DFT results

Formula, Symmetry, Case, Functional, Remark, Mean magnitude of the group velocity on the Fermi surface [10⁵ m/s]
RhPt3, Pm-3m, -, LDA, doubtful, 3.291
Ga₃Mg, Pm3̄m, -, mBEEF, doubtful, 12.58
In₂AuAg, Amm2, on the lattice of AgZnIn2, mBEEF, doubtful, 11.75
Ag₂SbTe, P6̄m2, -, HSE06, doubtful, 8.830
TaNbNi2, P4/mmm, -, PBEsol, doubtful, 4.303
AgAl3, Pmmm, on the lattice of NiAl3, PBEsol, doubtful: two programs disagree under PBEsol, 10.04
hcp tin, -, -, PBEsol, doubtful, 12.78
IrGe2, Fm-3m, -, PBEsol, doubtful, 7.232
GaPdCaBa, R3m, -, HSE06, doubtful, 3.230
AlZnTa₂, I4/mmm, -, PBEsol, doubtful, 4.837
CuY₂La, P4mm, -, PBEsol, doubtful, 2.600
L13 CuPt₃, -, -, PBEsol, doubtful, 4.726